Calculated properties

* Au3 Sc3 Sn1 Zn2 (space group Amm2): PBEsol (remark: doubtful: the cell and its end members may not have kept one structure) energy of mixing from ScAuSn and ScAuZn in the P-62m structure -37.19 meV/atom